Compound	Space group	Method	Theoretical minimum direct band gap [eV]
orthorhombic Ca2NbO4	Cmmm	DFT-HSE06	0.82